Computed values

crystal; case; method; remark; quadrupole coupling C_Q of ¹⁷O [MHz]
amorphous InGaZnO4 of low density (5.24 g/cm³); "O atom (bonded to 3 In and 1 Zn; 3.81 Å from the defect) at interstitial H (charge +1; as a hydroxyl; nearest metals In at 2.8 Å, Zn at 2.9 Å, In at 3.0 Å, Zn at 3.0 Å and In at 3.1 Å)"; HSE06 on r2SCAN geometries; "such values missed their lab check; a learned potential made the glass; includes a lasting rearrangement of the glass"; -2.91